{"formula": "PbSc2Te4", "sg": "Cmcm", "xc": "r²SCAN+rVV10", "per-atom electron population of the occupied Pb(6s) states": 2.0, "occupied Pb 6s band centre relative to the VBM [eV]": -7.90, "per-atom electron population of the occupied Pb(6p) states": 1.7, "per-atom electron population of the occupied Sc(3d) states": 1.7, "occupied Sc 3d band centre relative to the VBM [eV]": -2.45, "per-atom electron population of the occupied Te(5s) states": 1.8}
{"formula": "K2Zn(SO4)2", "sg": "P21/c", "xc": "r2SCAN", "per-atom electron population of the occupied O(2p) states": 5.0, "occupied O 2p band centre relative to the VBM [eV]": -2.76}
{"formula": "Fe2(TeO3)3", "sg": "Pnma", "xc": "r²SCAN+U", "per-atom electron population of the occupied O(2p) states": 5.1, "occupied O 2p band centre relative to the VBM [eV]": -2.79}
{"formula": "Sr2AgGa3Sn4", "sg": "P-4m2", "xc": "r2SCAN", "per-atom electron population of the occupied Ag(4d) states": 9.8, "DOS-weighted average of E − EF over occupied Ag 4d states [eV]": -5.19, "per-atom electron population of the occupied Ga(4s) states": 1.2, "DOS-weighted average of E − EF over occupied Ga 4s states [eV]": -6.66, "per-atom electron population of the occupied Ga(4p) states": 2.3, "DOS-weighted average of E − EF over occupied Ga 4p states [eV]": -3.74}
{"formula": "ScTiNi", "sg": "Pnma", "xc": "r2SCAN", "per-atom electron population of the occupied Sc(3d) states": 1.9, "DOS-weighted average of E − EF over occupied Sc 3d states [eV]": -1.68, "per-atom electron population of the occupied Ti(3d) states": 3.0, "DOS-weighted average of E − EF over occupied Ti 3d states [eV]": -1.65, "per-atom electron population of the occupied Ni(3d) states": 8.8, "DOS-weighted average of E − EF over occupied Ni 3d states [eV]": -2.53}
{"formula": "AgScW2O8", "sg": "C2/c", "xc": "r2SCAN", "per-atom electron population of the occupied Ag(4d) states": 9.8, "occupied Ag 4d band centre relative to the VBM [eV]": -1.31, "per-atom electron population of the occupied Sc(3d) states": 1.1, "occupied Sc 3d band centre relative to the VBM [eV]": -4.16, "per-atom electron population of the occupied W(5d) states": 3.1, "occupied W 5d band centre relative to the VBM [eV]": -5.30}
{"formula": "Ba2MgAl2", "sg": "C2/m", "xc": "r2SCAN", "per-atom electron population of the occupied Ba(5p) states": 6.0, "DOS-weighted average of E − EF over occupied Ba 5p states [eV]": -14.03, "per-atom electron population of the occupied Al(3p) states": 3.1, "DOS-weighted average of E − EF over occupied Al 3p states [eV]": -1.34}
{"formula": "beta-CoSO4", "xc": "r²SCAN+U", "per-atom electron population of the occupied Co(3d) states": 7.2, "occupied Co 3d band centre relative to the VBM [eV]": -2.26, "per-atom electron population of the occupied S(3p) states": 1.2, "occupied S 3p band centre relative to the VBM [eV]": -6.76, "per-atom electron population of the occupied O(2p) states": 4.9, "occupied O 2p band centre relative to the VBM [eV]": -3.55}
{"formula": "La6As3SeS2", "sg": "C2/m", "xc": "r²SCAN+rVV10", "per-atom electron population of the occupied La(5d) states": 2.0, "per-atom electron population of the occupied La(4f) states": 0.2, "DOS-weighted average of E − EF over occupied La 4f states [eV]": -2.37, "per-atom electron population of the occupied As(4s) states": 1.4, "DOS-weighted average of E − EF over occupied As 4s states [eV]": -10.53, "per-atom electron population of the occupied As(4p) states": 3.7}
{"formula": "C5H3N3OS", "sg": "C2/c", "xc": "r²SCAN+rVV10", "per-atom electron population of the occupied N(2p) states": 2.9, "occupied N 2p band centre relative to the VBM [eV]": -5.47, "per-atom electron population of the occupied S(3p) states": 3.7, "occupied S 3p band centre relative to the VBM [eV]": -3.17}
{"formula": "Au10Al2Bi", "sg": "Fmmm", "xc": "r2SCAN", "per-atom electron population of the occupied Au(5d) states": 9.7, "DOS-weighted average of E − EF over occupied Au 5d states [eV]": -4.68, "per-atom electron population of the occupied Al(3p) states": 2.5, "DOS-weighted average of E − EF over occupied Al 3p states [eV]": -4.74, "per-atom electron population of the occupied Bi(6s) states": 2.0, "DOS-weighted average of E − EF over occupied Bi 6s states [eV]": -11.16}
{"formula": "CeBr2F", "sg": "R3m", "xc": "r²SCAN+rVV10", "per-atom electron population of the occupied F(2p) states": 5.4, "occupied F 2p band centre relative to the VBM [eV]": -6.41}
{"formula": "K2BiIO6", "sg": "Fm-3m", "xc": "r2SCAN", "per-atom electron population of the occupied I(5p) states": 1.4, "occupied I 5p band centre relative to the VBM [eV]": -6.15, "per-atom electron population of the occupied O(2p) states": 5.1, "occupied O 2p band centre relative to the VBM [eV]": -2.21}
{"formula": "Y3MgIn3Te8", "sg": "R-3m", "xc": "r²SCAN+rVV10", "per-atom electron population of the occupied Y(4d) states": 1.9, "per-atom electron population of the occupied In(5s) states": 1.6, "DOS-weighted average of E − EF over occupied In 5s states [eV]": -3.77, "per-atom electron population of the occupied In(5p) states": 1.4, "per-atom electron population of the occupied Te(5s) states": 1.7, "DOS-weighted average of E − EF over occupied Te 5s states [eV]": -10.89}
{"formula": "AgGaP2O7", "sg": "P21/c", "xc": "r2SCAN", "per-atom electron population of the occupied P(3p) states": 1.1, "occupied P 3p band centre relative to the VBM [eV]": -5.99, "per-atom electron population of the occupied O(2p) states": 5.0, "occupied O 2p band centre relative to the VBM [eV]": -3.57}
{"formula": "Y3Mg3Rh2Pt", "sg": "P-62m", "xc": "r2SCAN", "per-atom electron population of the occupied Y(4d) states": 2.1, "DOS-weighted average of E − EF over occupied Y 4d states [eV]": -2.26, "per-atom electron population of the occupied Rh(4d) states": 8.6, "DOS-weighted average of E − EF over occupied Rh 4d states [eV]": -2.31, "per-atom electron population of the occupied Pt(5d) states": 9.3, "DOS-weighted average of E − EF over occupied Pt 5d states [eV]": -3.66}